DFT results

Formula  System  Method  B-Br distance (breaking bond) [Å]  B-Br Mayer bond order (breaking bond)  Si-I distance (breaking bond) [Å]  Si-I Mayer bond order (breaking bond)  B-I distance (forming bond) [Å]  B-I Mayer bond order (forming bond)
TS for the homogeneous vapor-phase exchange of ligands that converts BBr3 and SiH2I2 into BBr2I and SiH2BrI  singlet path  ωB97X-D3(BJ)  2.11  0.83  2.74  0.64  2.25  0.93